DFT-r2SCAN run on a-InGaZnO₄ cooled at a rate of 3 × 10¹² K/s, O atom (bonded to 2 Ga and 2 Zn; 3.22 Å from the defect) at an O vacancy (charge +2; the missing O was bonded to 2 In, 1 Ga and 1 Zn; nearest metals In at 2.3 Å, Zn at 2.4 Å, In at 2.4 Å, Ga at 2.7 Å and Zn at 3.2 Å) (remark: not checked against measurements; a learned potential made the glass; without the cell's charged background, about 0.2 eV higher per unit of positive charge; with the core hole its sign may differ) finished: initial-state O 1s binding energy relative to the average for oxygen in the defect-free film = 0.86 eV, O 1s BE shift (initial state only, same atom, defective minus pristine) = 0.44 eV